DFT results

## amorphous InGaZnO4, Ga atom (bonded to 4 O at 1.81 to 1.92 Å), quenched sample no. 6, free of defects
LAK on r2SCAN geometries results
remark: such values missed their lab check; a learned potential made the glass
⁷¹Ga quadrupolar coupling constant C_Q: 19.0 MHz